zinc-blende GaAs, V_Ga-H_i, net spin 2 μB at charge 0 and 1 μB at charge -1 by DFT-HSE06 (remark: the spin is unsure) → generalised configuration coordinate offset ΔQ between the 0 and -1 charge states 3.13 amu^½ Å, largest single-atom relaxation between charge states 0 and -1 0.22 angstrom
C diffusion along the coherent interface of Rh(111) with Ru(0001), matched at 1:1 surface cells, rotated by 0°, Ru strained by -0.6% and -0.6% by DFT-r2SCAN (remark: this method missed its lab check; an idealized interface) → energy difference between substitutional C and the most stable state of C there 1.35 eV, energy of the C interstitial relative to the lowest-energy C configuration there 0.00 eV
a Ga vacancy near the interface of SiO2 on the polar faces of Al0.25Ga0.75N, 1.2 Å into the Al0.25Ga0.75N from interface 2, the N face, (000-1), of Al0.25Ga0.75N against SiO2, at a site bonded to 4 N by HISS (remark: one site in one model; the defect moves or rebonds away from this site; includes a wider rearrangement of the stack; not converged with the cell's size; the same calculation in HSE06 missed its lab check) → +4/+3 trap level above the Al0.25Ga0.75N valence band edge 0.57 eV, +3/+2 trap level above the Al0.25Ga0.75N valence band edge 1.18 eV, +1/-2 trap level above the Al0.25Ga0.75N valence band edge 2.34 eV
gaseous AlCl3(thf), name: trichloro(tetrahydrofuran)aluminium by binary-encounter-Bethe (BEB) theory on G0W0 levels//ωB97X-D3(BJ) (remark: not checked against measurements) → total electron-impact ionization cross section at 100 eV 23.8 Å², total electron-impact ionization cross section at 200 eV 18.7 Å², total electron-impact ionization cross section at 500 eV 10.8 Å², total electron-impact ionization cross section at 1000 eV 6.52 Å²